At the r2SCAN level, VMg<sub>3</sub>O<sub>4</sub> (P2/c, #13) shows a volume per atom of 9.4 Å³/atom.
At the r²SCAN+U level, Mo<sub>3</sub>O<sub>5</sub> (P2<sub>1</sub>/c, #14) shows a maximum local moment m<sub>max</sub> of 1.65 Bohr magnetons, a μ_0M_s of 0.00 T, a spin polarization ratio at the Fermi energy (absolute value) of 0.00 % and a lowest energy among non-FM spin configurations, referenced to FM of -214 meV per magnetic atom.
At the r²SCAN+U level, ZnFe2Mo2O10 (P3m1) shows a stabilisation energy of spiral magnetic order with respect to the lowest-energy collinear order of 16.9 meV per magnetic atom, a spin-spiral rotation angle per unit length of 372 ° per nm, a pitch length of the magnetic spiral of 10 Å and a spin-spiral turn angle between the closest neighbors that turn, measured from collinear alignment of 60 degrees.
According to r²SCAN+rVV10, Sn<sub>2</sub>GaSb (P3m1, #156) has a net magnetic moment μ of 0.00 Bohr magnetons per atom.